First-principles data

At the HISS level, FeIr2Cd3 [P4/mmm] (remark: not the ground state; without LO-TO splitting) shows an ω<sub>max</sub>(Γ) of 208 cm^-1.

At the rVV10 level, Mo<sub>2</sub>TiWTe<sub>8</sub> [Pmm2] (remark: without LO-TO splitting) shows an ω<sub>max</sub>(Γ) of 265 cm^-1.

At the PBEsol level, AlCuMo<sub>2</sub> [P4/mmm] (remark: without LO-TO splitting) shows an ω<sub>max</sub>(Γ) of 348 cm^-1.

According to PET-OMAD-S (machine-learned potential), BeCdSi2As4 [I-4] (-1.5% uniaxial strain along [001]) (remark: without LO-TO splitting) has an ω<sub>max</sub>(Γ) of 488 cm^-1.